## adsorbate-free Pt(111), Al atom (in C2H5Al; bonded to C, and to 3 Pt of the surface) of reacted AlEt3 (split into C2H5Al (on Pt) and 2 × C2H5 (on Pt)), at a coverage of 0.94/nm²
r²SCAN+rVV10 results
remark: other products may be lower
internuclear distance of the aluminum-carbon bond: 1.96 Å
length of the shortest bond from aluminum to surface platinum: 2.41 Å
maximum bond length r_max(Al–Pt_surf): 2.45 Å
vertical offset Δz from the highest non-H atom of the pre-adsorption surface: 1.8 Å